| formula | symmetry | case | theory | remark | E_vac − EF [eV] |
|---|---|---|---|---|---|
| Sn2NiF6 | - | Cr substituting for Ni in a sheet, 1 in 4 | LDA+U | - | 4.5 |
| Ag6Cu | R-3 | (10-11) surface, 14.2 Å film | HSE | - | 4.0 |
| Co2Pt2Ni3 | R-3m | (11-20) surface, 6.5 Å film | GGA-PBEsol | - | 4.8 |
| IrGa2 | P-62m | (10-10) surface, 12.3 Å film | GGA-PBEsol | - | 4.8 |
| Ta₈Au | I4/mmm | (110) slab, d_slab = 13.6 Å | r²SCAN | - | 4.8 |
| Hf2N | P-3m1 | (11-20) surface, 14.4 Å film | HSE | - | 3.1 |
| Ti₂MoAl₃ | - | slab cut parallel to the (100) plane, thickness: approx. 8 Å, indexing: ordered cell, substitution: Ge for outermost Al | r²SCAN | - | 3.6 |
| TaCu₂ | P6/mmm | (11-20) slab, d_slab = 8.4 Å | r²SCAN | - | 5.0 |
| Ti₃MoAl₂ | P-3m1 | (10-10) slab, d_slab = 11.6 Å | GGA-PBEsol | - | 4.0 |
| delafossite RhPdO₂ | - | (10-10) slab, d_slab = 5.2 Å | rev-vdW-DF2 | - | 5.3 |
| HfAu5Zn4 | P4/mmm | (110) surface, 4.4 Å film | r²SCAN | - | 4.3 |
| Ca₂Mg₂Cu | - | slab cut parallel to the (11-20) plane, thickness: approx. 8 Å, indexing: ordered cell, substitution: Ba for outermost Ca | HSE | - | 2.8 |
| Mg₄ZnGa | - | slab cut parallel to the (110) plane, ca. 12 Å thick, outermost gallium exchanged for silicon | HSE | doubtful | 3.8 |
| ZrTiN₂ | C2/m | (010) slab, d_slab = 4.7 Å | GGA-PBEsol | - | 3.1 |
| Y₂Ni₃Cu | P6₃/mmc | (10-10) slab, d_slab = 13.2 Å | r²SCAN | - | 3.1 |
| Zr₂Ge | - | slab cut parallel to the (100) plane, ca. 10 Å thick, outermost zirconium exchanged for scandium | HISS | - | 3.4 |